{"formula": "Ta4WZr2C7", "sg": "Cm", "case": "on the lattice of Ta4WTi2C7", "xc": "WC", "DOS near EF (about ±0.4 eV) [states/eV per atom]": 0.277}
{"formula": "TiNb2N3", "sg": "P-3m1", "xc": "DFT-PBEsol", "DOS near EF (about ±0.4 eV) [states/eV per atom]": 0.453}
{"formula": "NbTi3O8", "sg": "P2/m", "case": "-1% biaxial strain in the (010) plane", "xc": "WC", "remark": "doubtful", "DOS near EF (about ±0.4 eV) [states/eV per atom]": 0.332}
{"formula": "ZrTaSi4", "sg": "C2/m", "xc": "DFT-PBEsol", "DOS near EF (about ±0.4 eV) [states/eV per atom]": 0.394}
{"formula": "AlZrTaC3", "sg": "C2", "xc": "DFT (r2SCAN)", "DOS near EF (about ±0.4 eV) [states/eV per atom]": 0.149}
{"formula": "NbW3S8", "sg": "P-6m2", "case": "+1% uniaxial strain along [0001]", "xc": "PBE+D3(BJ)", "DOS near EF (about ±0.4 eV) [states/eV per atom]": 0.189, "strain energy [meV atom⁻¹]": 0.263, "uniaxial stress (tension positive) [GPa]": 0.649}
{"formula": "spinel CoNi2O4", "sg": "Fd-3m", "xc": "DFT-PBEsol", "remark": "doubtful", "DOS near EF (about ±0.4 eV) [states/eV per atom]": 0.396, "spin polarization around the Fermi energy [%]": -82.33, "largest local magnetic moment (spin contribution) [μ_B]": 2.175}
{"formula": "ordered WGe0.5Si1.5", "sg": "Pm", "case": "-3% uniaxial strain along [001]", "xc": "RPBE", "DOS near EF (about ±0.4 eV) [states/eV per atom]": 0.152}
{"formula": "Nb3Se4", "sg": "P63/m", "case": "on the lattice of Nb3Te4", "xc": "r2SCAN+SOC", "DOS near EF (about ±0.4 eV) [states/eV per atom]": 0.604}
{"formula": "Ge2Si5C5", "sg": "Cm", "case": "at 4.5 GPa", "xc": "GFN1-xTB (tight binding)", "DOS near EF (about ±0.4 eV) [states/eV per atom]": 0.153}
{"formula": "MoFeIr2B2", "sg": "Pmn21", "case": "-1% biaxial strain in the (010) plane", "xc": "DFT-PBEsol", "DOS near EF (about ±0.4 eV) [states/eV per atom]": 0.589, "spin polarization around the Fermi energy [%]": -2.93, "largest local magnetic moment (spin contribution) [μ_B]": 2.122, "strain energy [meV atom⁻¹]": 2.642, "average of the two in-plane principal stresses (tension taken as positive) [GPa]": -3.592}
{"formula": "V2CoNiSi8", "sg": "R3m", "case": "+2% biaxial strain in the (0001) plane, other dimensions held", "xc": "rev-vdW-DF2", "DOS near EF (about ±0.4 eV) [states/eV per atom]": 0.484, "strain energy [meV atom⁻¹]": 11.79, "average of the two in-plane principal stresses (tension taken as positive) [GPa]": 6.236}